{"formula": "intermediate in the aqueous cleavage of the Si-N bond of Si(NH2)3-NH2 (a cluster model of silicon nitride) by water", "case": "2 further explicit waters, in pure water, associative path; at this point: adduct", "xc": "B3LYP-D4/C-PCM", "length of the Si–N bond to the leaving group [Å]": 2.111, "length of the new Si-O bond [Å]": 1.739, "bond angle between the newly attached and departing groups [degrees]": 176}
{"formula": "glassy SiO_x at x = 1.5 (Si44O66 structural model)", "case": "one Ar atom, at one cell's bottleneck, in a ring of 8 Si and 7 O atoms, centred 2.11 Å from the nearest atom of the undisturbed glass, closest contact Ar to O 2.58 Å", "xc": "r2SCAN on r2SCAN+rVV10 geometries", "remark": "not checked against measurements; the glass is a bond-switching model", "percolation barrier for permeation through the glass, measured from the free gas [eV]": 1.38, "energy barrier for diffusion along the easiest path through the glass (highest point minus lowest-energy site) [eV]": 1.42}
{"formula": "a single Mn adatom on Ti(0001)", "xc": "transition-state theory on r2SCAN+rVV10 with PBEsol's prefactor", "remark": "this method missed its lab check on barriers; functionals disagree on its spin; only a scale, as the barrier is under 3 kT", "hop frequency per pathway in the easiest direction at 25 °C [s⁻¹]": 2.9e+11, "hop frequency per pathway in the easiest direction at 100 °C [s⁻¹]": 5.1e+11, "hop frequency per pathway in the easiest direction at 250 °C [s⁻¹]": 1e+12, "hop frequency per pathway in the easiest direction at 400 °C [s⁻¹]": 1.4e+12}
{"formula": "transition state of the gas-phase ligand exchange MoHCp(CO)3 + Zn(C2H5)2 → Mo(C2H5)Cp(CO)3 + ZnH(C2H5)", "case": "singlet pathway", "xc": "ωB97X-D3(BJ)", "Mo-H distance (breaking bond) [Å]": 2.43, "Mayer bond index of the breaking Mo···H bond": 0.19, "Zn-C distance (breaking bond) [Å]": 2.21, "Mayer bond index of the breaking Zn···C bond": 0.41, "forming Mo–C bond length [Å]": 3.04, "Mayer bond order (MBO) of the Mo–C bond being formed": 0.34}
{"formula": "rhombohedral NbLiO3", "sg": "R3c", "case": "Au substitutional on Li", "xc": "r²SCAN", "QTAIM charge of the Au atom with the defect in the +4 charge state [e]": 1.72, "QTAIM charge of the Au atom with the defect in the +2 charge state [e]": 1.23, "QTAIM charge of the Au atom with the defect in the 0 charge state [e]": 0.54}
{"formula": "α-cristobalite SiO2(101) slab with single (Q3) silanols at a coverage of 4.9 nm⁻²", "case": "Cl atom (in Cl2H2O2V; bonded to V; accepting an H bond from O) of the adsorbed product of the step O-VOCl2* + H2O → O-VCl2(OH)2* (earlier: VOCl3 binds at O-H and loses Cl as HCl), coverage 0.61 × 10¹⁴ cm⁻²", "xc": "r2SCAN+rVV10", "remark": "the product may have lower forms", "chlorine–vanadium bond length [Å]": 2.38, "H-to-acceptor distance in the hydrogen bond received from oxygen [Å]": 2.27, "z − z(top heavy atom of the adsorbate-free surface) [Å]": 2.6}
{"formula": "SiO2 on Si(001)", "case": "Si dangling bond (backed by three Si, a centre of the Pb family) near the interface, 0.9 Å into the Si from interface 1, total charge 0, reaction: Si-F + H2O → Si-OH + HF", "xc": "HISS", "remark": "one path at one site in one model; the reactants have a lower arrangement; not checked against measurements", "forward activation energy [eV]": 0.98}
{"formula": "cleavage of the Ga–N bond by aqueous OH⁻ in the GaCl2(H2O)-NHGa(OH)2(H2O) cluster model of GaN", "case": "microsolvated by 3 additional H2O, c(etchant) = 1 mol/L, bond hydrolysis", "xc": "B3LYP-D4/C-PCM", "remark": "this method missed its lab check; the metal has fewer neighbors than in many solids, so may react far more easily than its film; the metal may hold too few waters; ωB97M-V's barriers on metals are below measured ones; forms with a further bridge, which can be much lower, were left out", "free energy rise between the two structures that determine the ωB97M-V barrier (25 °C) [kJ mol⁻¹]": 64.2}